KGaF₄ (I-4m2, #119) was studied in PET-MAD-S 1.6 (machine-learned potential), where its elastic stiffness constant C44 equals 15.93 GPa, its Poisson's ratio from the Hill-averaged bulk and shear moduli equals 0.271, its polycrystalline P-wave velocity equals 3.856 km s⁻¹, its isotropic aggregate VS equals 2.160 km s⁻¹ and its Debye temperature from elastic constants equals 285.8 K.
Ti3B2Si (P63/mmc) (+1.6% biaxial strain in the (0001) plane) was studied in CHGNet 0.3.0 (machine-learned potential), where its cell volume per atom equals 13.2 Å³ per atom.
Within PET-OMat-S (machine-learned potential), Pt₄GeSi₃ (R3m, #160) is found to have a cell volume per atom of 15.6 Å³ per atom.
Within DFT-PBE, TaNbN₂ (Pmm2, #25) is found to have a volumetric mass density of 11.49 g/cm3, a mean distance to the closest neighbouring atom of 2.227 Å, an a of 2.888 Å, a cell length b of 2.954 Å, a c lattice constant of 5.114 Å and a mean distance d_avg of the 6 nearest atoms from the Nb site of 2.242 Å.
TiPt₂CoSi₄ (Pm, #6) (uniaxial strain ∥ [010]: -1.5%) was studied in MACE-MPA-0 (machine-learned potential), where its strain energy equals 0.788 meV atom⁻¹ and its uniaxial stress σ (positive in tension) equals -1.156 GPa.
Within DFT-PBE, NbZrO₄ (P-4m2, #115) (biaxially strained by -1% in the (110) plane) is found to have an a of 3.586 Å, a c lattice constant of 5.125 Å, a volumetric mass density of 6.252 g/cm3, a mean distance to the closest neighbouring atom of 2.060 Å, a smallest first-neighbour distance of oxygen of 2.046 Å and a longest center-to-vertex distance in the O coordination polyhedron of 2.075 Å.
Within DFT (LDA), TiCo₆Ge₆ (P6/mmm, #191) is found to have a mean density of states in a window of roughly ±0.4 eV centred on EF of 0.809 states/eV per atom.
A sheet of WHfTe4 was studied in HSEsol, where its work function φ equals 5.41 eV.